According to DFT-r2SCAN, ScCrFeSi$_2$ (P4$_2$/mmc, No. 131) has a volume of 14.8 Å³ per atom.